{"formula": "SiGe (F-43m) with Mn on 1.56% of the Ge sites (3.7×10²⁰ cm⁻³)", "case": "ordered alloy, periodic array of neutral dopants, at the undoped r2SCAN lattice, no spin-orbit coupling", "xc": "TASK on r2SCAN geometries", "remark": "not checked against measurements; its carriers are neither clearly free nor bound", "total spin moment per impurity [μ_B]": 3.08, "magnetic moment of the manganese atom [μ_B]": 3.79, "magnetic moment on the atoms neighboring Mn [μ_B]": -0.40}
{"formula": "GaAlAs2 (P-4m2) containing 1.4×10²¹ C atoms/cm³ in place of 12.5% of the Al atoms", "case": "ordered alloy, periodic array of neutral dopants, at the undoped r2SCAN lattice, no spin-orbit coupling", "xc": "HSE06 on r2SCAN geometries", "remark": "not checked against measurements", "total spin moment per impurity [μ_B]": 0.50, "magnetic moment of the carbon atom [μ_B]": 0.06, "magnetic moment on the atoms neighboring C [μ_B]": 0.10}
{"formula": "hexagonal SiC (4H, P6₃mc) with 1.3×10²¹ O atoms/cm³ occupying 2.78% of the Si positions", "case": "periodic array of neutral dopants, site beside 4 C (hexagonal), at the undoped r2SCAN lattice, site symmetry m, no spin-orbit coupling", "xc": "TASK on r2SCAN geometries", "remark": "not checked against measurements; another form is close in energy, and other methods may prefer it", "total spin moment per impurity [μ_B]": 2, "magnetic moment of the oxygen atom [μ_B]": 0.15, "magnetic moment on the atoms neighboring O [μ_B]": 0.86}
{"formula": "Te-doped β-Ga2O3 (C2/m, 4.17% of Ga sites substituted, 1.6×10²¹ cm⁻³)", "case": "periodic array of neutral dopants, site beside 6 O, at the undoped r2SCAN lattice, site symmetry m, no spin-orbit coupling", "xc": "DFT (r2SCAN)", "remark": "not checked against measurements; another form is close in energy, and other methods may prefer it", "total spin moment per impurity [μ_B]": 1, "magnetic moment of the tellurium atom [μ_B]": 0.49, "magnetic moment on the atoms neighboring Te [μ_B]": 0.27}
{"formula": "AlSb (F-43m) with Ge on 6.25% of the Al sites (1.1×10²¹ cm⁻³)", "case": "periodic array of neutral dopants, at the undoped r2SCAN+rVV10 lattice, no spin-orbit coupling", "xc": "DFT (r2SCAN)", "remark": "not checked against measurements", "total spin moment per impurity [μ_B]": 0.49, "magnetic moment of the germanium atom [μ_B]": 0.06, "magnetic moment on the atoms neighboring Ge [μ_B]": 0.18}